Calculated properties

Crystal; Space group; System; lab value; Functional; Remark; Result
gaseous SiH3O; -; name: siloxy radical; -; binary-encounter-Bethe (BEB) theory on Hartree-Fock orbitals with an ωB97M-V threshold; not checked against measurements; electron energy at the peak of the ionization cross section 77 eV
wurtzite GaN containing 8.33 at.% scandium relative to total cations; -; no applied stress, one SQS realization with cell contents Ga₄₄Sc₄N₄₈; -; r²SCAN+rVV10; -; "volume per cation site 23.08 Å³; c/a ratio 1.619; mean internal parameter u 0.3784"
bond cleavage in the gas-phase Ga(OAc) anion yielding neutral Ga and the OAc anion; -; -; -; ωB97M-V//ωB97X-D3(BJ); "not checked against measurements; more diffuse functions might bind the anion more; the ion is at best metastable"; dissociation energy at 0 K 1.48 eV
B₂Co₂Y; I4/mmm, tetragonal; -; -; r²SCAN; not checked against measurements; "share of the projected density of states at the Fermi level (Y s orbitals) 1 %; share of the projected density of states at the Fermi level (Y p orbitals) 1 %; share of the projected density of states at the Fermi level (Y d orbitals) 23 %; share of the projected density of states at the Fermi level (Co s orbitals) 1 %; share of the projected density of states at the Fermi level (Co p orbitals) 2 %; share of the projected density of states at the Fermi level (Co d orbitals) 49 %"
reaction Mo(C₂H₅)F₄* + H* → MoF₄* + C₂H₆* on the Mo(110) surface; -; -; -; harmonic transition-state theory on r²SCAN+rVV10//rev-vdW-DF2; the same calculation in rev-vdW-DF2 missed its lab check on barriers; "log10 of the forward rate constant in s⁻¹ (200 °C, per site at unit coverages) 0.2; log10 of the forward rate constant in s⁻¹ (300 °C, per site at unit coverages) 2.4; log10 of the forward rate constant in s⁻¹ (400 °C, per site at unit coverages) 4.0; log10 of the backward rate constant in s⁻¹ (300 °C, per site at unit coverages) 1.9"
4H-carborundum; -; V_C–Si_C center, 4H polytype, charge +1, spin 1/2, on the quasi-cubic site of C and the quasi-cubic site of C, about C1 symmetry, nucleus: Si with 3 C at 1.87 to 1.92 Å and 1 Si at 2.56 Å, 3.3 Å from the atom with the most spin; -; r²SCAN on HSE06 geometries; -; net spin on the atom (in its Voronoi cell) 0.057 electrons
tantalum trialuminide (Al₃Ta); I4/mmm, tetragonal; (001) slab, outer planes as cut: AlTa/Al2/AlTa/Al2 at depths of 0.0/2.1/4.3/6.4 Å, axes: 3.8 × 3.8 × 8.6 Å; Al3Ta (phase not stated): work function = 3 eV (1500 K, approximate); rev-vdW-DF2; not checked against measurements; work function 4.60 eV
V_O filled by two H in amorphous In-Zn-O, In:Zn = 2:1; -; site-averaged; -; HSE06; "a learned potential made the glass; not checked against measurements"; "reaction energy per H of filling the vacancy from H2 gas (negative if favourable) (charge 0 when empty and 0 when filled, Fermi level at the conduction band minimum) 0.20 eV; reaction energy per H of filling the vacancy from H2 gas (negative if favourable) (charge +2 when empty and 0 when filled, Fermi level at the conduction band minimum) 0.69 eV"
the gas-phase dissociative electron attachment e⁻ + GaMe(OSiH3) → GaMe + SiH3O⁻; -; -; -; CCSD(T)//ωB97X-D3(BJ); not checked against measurements; thermochemical threshold energy at 0 K -0.06 eV
aqueous oxidation of the Si-Ge bond of SiH2(GeH3)-GeH3 (a cluster model of SiGe) by peracetic acid with HF; -; one-step oxidation mechanism, with 3 additional explicit waters, etchant as a preformed complex at 1 M; -; PBE0-D3(BJ)/SMD//B3LYP-D4; this method missed its lab check; "Gibbs energy of the reactant complex relative to the separated reactants (25 °C) 19.4 kJ/mol; Gibbs energy of the transition state relative to the separated reactants (Si-O forms, Ge-O forms, Si-Ge breaks, O-O breaks and 2 H transfers, 25 °C) 106.4 kJ/mol; Gibbs energy of the product complex relative to the separated reactants (25 °C) -388.8 kJ/mol"
gaseous trisilane (Si3H8); -; "Si atom (bonded to 3 H and Si; one of 2 alike), isolated molecular species"; -; HSE06 ΔSCF on r²SCAN+rVV10 geometries; -; "core-level Si 2p3/2 binding energy (from the vacuum level, calibrated to one measured line) 106.46 eV; core-level Si 2p3/2 binding-energy shift (relative to Si bonded to 4 H in gaseous SiH4) -0.64 eV"
the reaction AlH2(Cp)* → AlH2* + (Cp)* on Al-terminated γ-TiAl(110); -; -; -; optB88-vdW//rev-vdW-DF2; the same calculation in rev-vdW-DF2 missed its lab check; energy of the transition state relative to the gas-phase reactant -1.46 eV
gaseous TiMe2; -; name: dimethyltitanium; -; binary-encounter-Bethe (BEB) theory on Hartree-Fock orbitals with an ωB97M-V threshold; "not checked against measurements; Hartree-Fock's electronic state may differ from DFT's"; "total electron-impact ionization cross section at 8 eV 0.150 Å²; total electron-impact ionization cross section at 10 eV 0.489 Å²; total electron-impact ionization cross section at 12 eV 1.17 Å²; total electron-impact ionization cross section at 15 eV 2.50 Å²; total electron-impact ionization cross section at 20 eV 5.04 Å²; total electron-impact ionization cross section at 30 eV 8.19 Å²"
bare Ru(0001); -; C atom (bonded to 3 H and S) of intact adsorbed MeSO3H, coverage 0.99 per nm²; -; r²SCAN on r²SCAN+rVV10 geometries; "at best metastable, as a reacted form is lower; the hole is probably overscreened in this small cell; a charge-transfer final state, so the main line may lie higher"; "Bader charge of C (with the core hole, counting its charge) -1.20 e; adsorbate's gain of Bader electrons with the core hole (which overstates the charge transfer) 0.58"
sinoite (disilicon dinitride oxide); -; V_N–O_N center, most favourable atomic arrangement for each defect charge; -; DD-r²SCAN; not checked against measurements; "relaxation volume (charge -1, Fermi level at the valence band top) 3.9 Å³; relaxation volume (charge -1, Fermi level at the conduction band bottom) -6.2 Å³"
β-Si₃N₄(0001) slab capped with 6.0 OH/nm² and 6.0 NH/nm²; -; etch step (*N)2(*NH)Si(OH) + H2O(g) → (*N)2Si(OH)2···*NH2 (H2O adding across the Si-N back bond (to *NH), with a neighbouring group of the surface as the proton's relay), cell area 1.50 nm²; -; transition-state theory on HSE06-D3(BJ)//r²SCAN+rVV10 with a ωB97M-V cluster correction; "r2SCAN+rVV10 missed its lab check on barriers; the surface is metastable, as it has a lower form"; "log10 of the rate of crossing the barrier in s⁻¹ (from the gas at 1 Torr, per free site, 25 °C) -22.2; log10 of the rate of crossing the barrier in s⁻¹ (from the gas at 1 Torr, per free site, 250 °C) -12.2; log10 of the rate of crossing the barrier in s⁻¹ (from the gas at 1 Torr, per free site, 600 °C) -6.9; log10 of the rate constant of crossing the barrier in s⁻¹ (from the adsorbed state, 25 °C) -20.5; log10 of the rate constant of crossing the barrier in s⁻¹ (from the adsorbed state, 250 °C) -6.9; log10 of the rate constant of crossing the barrier in s⁻¹ (from the adsorbed state, 600 °C) 0.3"
isolated neutral Mg–S atom pair; -; lowest unrestricted SCF solution located; -; scalar-relativistic r²SCAN; -; "expectation value of S² (1.5 Å apart) 0.00; expectation value of S² (1.6 Å apart) 0.00; expectation value of S² (1.8 Å apart) 0.00; expectation value of S² (2 Å apart) 0.00"
homogeneous gas-phase conversion of TaF₅ to Ta(N(CH₃)₂)F₄ by ligand exchange with Al(N(CH₃)₂)3 releasing Al(N(CH₃)₂)2F; -; -; -; ωB97X-D3(BJ); -; "reaction entropy at 298 K and 1 bar 34.5 J/(mol K); zero-point contribution to the reaction enthalpy 0.6 kJ/mol"
gas-phase reaction GaH2(SiH3) → GaH2 + SiH3; -; -; -; a collision-limit estimate on PBE0-D3(BJ); not checked against measurements; "log10 of an upper bound on the high-pressure rate constant in s⁻¹ (200 °C) -14.0; log10 of an upper bound on the high-pressure rate constant in s⁻¹ (300 °C) -8.6; log10 of an upper bound on the high-pressure rate constant in s⁻¹ (400 °C) -4.9"
dissociative attachment of a free electron to SnCl₂(OH) (gas phase, products SnCl(OH)⁻ and Cl); -; -; -; PBE0-D3(BJ)//ωB97X-D3(BJ); not checked against measurements; thermochemical threshold energy at 0 K 0.76 eV
CH₃CNHCH₂ on Ir(111); -; -; -; r²SCAN+rVV10//rev-vdW-DF2; the same calculation in rev-vdW-DF2 missed its lab check; formation energy (against CH4(g), NH3(g) and H2(g)) 1.82 eV
gaseous Ge(iBu)4; -; -; -; PBE0-D3(BJ); -; "dipole moment 0.00 D; HOMO energy -7.38 eV; computed HOMO-LUMO gap 7.12 eV; zero-point energy 1283.0 kJ/mol; standard entropy at 298 K 665 J/(mol K); harmonic wavenumber of the strongest infrared band 3116 cm-1"
amorphous InGaZnO₄ (a-InGaZnO₄); -; "O atom (bonded to 2 In and 2 Zn; 3.43 Å from the defect) at interstitial H (charge +1; as a hydroxyl; nearest metals Ga at 2.4 Å, In at 2.6 Å, Ga at 2.8 Å, Ga at 2.9 Å and Zn at 3.0 Å)"; -; LAK on r²SCAN geometries; "such values missed their lab check; a learned potential made the glass; includes a lasting rearrangement of the glass"; quadrupole coupling C_Q of ¹⁷O 2.80 MHz
non-crystalline In–Ga–Zn oxide with [In]:[Ga]:[Zn] = 2:1:3; -; Ga atom (bonded to 5 O at 1.84 to 2.07 Å), no defects, quench #1; -; HSE06 on r²SCAN geometries; "such values missed their lab check; a learned potential made the glass"; quadrupole coupling C_Q of ⁷¹Ga -14.5 MHz